Computed values

## RbCl3 (P-1), (100) surface, 5.5 Å film
r²SCAN results
average nearest-neighbor distance: 2.538 angstrom
height difference between the highest and lowest nuclei in the film: 4.353 angstrom
shortest interatomic distance: 2.284 angstrom

## Y4HfN5 (I4/m), (110) surface, 21.3 Å film
r²SCAN results
average nearest-neighbor distance: 2.301 angstrom
height difference between the highest and lowest nuclei in the film: 20.20 angstrom
shortest interatomic distance: 2.104 angstrom

## Ag2Cu3(100) slab (P4/mmm), 9.8 Å thick layer
r²SCAN results
average nearest-neighbor distance: 2.527 angstrom
height difference between the highest and lowest nuclei in the film: 8.540 angstrom
shortest interatomic distance: 2.436 angstrom

## TaWSi, (010) film, about 9 Å thick ({100} on the underlying tetragonal axes), with Nb for the outermost Ta
GGA-PBEsol results
average nearest-neighbor distance: 2.533 angstrom
out-of-plane distance between the outermost atoms: 7.638 angstrom
separation between a replacement atom and the closest atom in the rest of the thin film: 2.557 angstrom

## Ta8Zn, (110) surface slab, approximately 14 Å thick, with Zr on the outermost Ta sites
GGA-PBEsol results
average nearest-neighbor distance: 2.796 angstrom
out-of-plane distance between the outermost atoms: 11.57 angstrom
separation between a replacement atom and the closest atom in the rest of the thin film: 2.822 angstrom

## Ag3Mg4Pd2(10-10) slab (P-3m1), 7.8 Å thick layer
r²SCAN results
average nearest-neighbor distance: 2.695 angstrom
height difference between the highest and lowest nuclei in the film: 6.526 angstrom
shortest interatomic distance: 2.571 angstrom

## Al2Sc(10-10) slab (P6_3/mmc), 4.6 Å thick layer
r²SCAN results
average nearest-neighbor distance: 2.748 angstrom
height difference between the highest and lowest nuclei in the film: 3.414 angstrom
shortest interatomic distance: 2.536 angstrom

## CdHg2Te3(110) slab (F222), 7.5 Å thick layer
GGA-PBEsol results
average nearest-neighbor distance: 2.786 angstrom
height difference between the highest and lowest nuclei in the film: 6.087 angstrom
shortest interatomic distance: 2.668 angstrom

## CoV, (110) surface slab, approximately 10 Å thick, with Cu on the outermost Co sites
GGA-PBEsol results
average nearest-neighbor distance: 2.431 angstrom
out-of-plane distance between the outermost atoms: 8.823 angstrom
separation between a replacement atom and the closest atom in the rest of the thin film: 2.568 angstrom

## Al4MnRu5(110) slab (P4/mmm), 4.2 Å thick layer
GGA-PBEsol results
average nearest-neighbor distance: 2.515 angstrom
height difference between the highest and lowest nuclei in the film: 2.482 angstrom
shortest interatomic distance: 2.444 angstrom

## Y2ZrP3 (I4/mmm), (100) surface, 9.7 Å film
r²SCAN results
average nearest-neighbor distance: 2.673 angstrom
height difference between the highest and lowest nuclei in the film: 8.077 angstrom
shortest interatomic distance: 2.549 angstrom

## N3Sc2Zr2(001) slab (C2/m), 5.4 Å thick layer
r²SCAN results
average nearest-neighbor distance: 2.158 angstrom
height difference between the highest and lowest nuclei in the film: 3.740 angstrom
shortest interatomic distance: 2.126 angstrom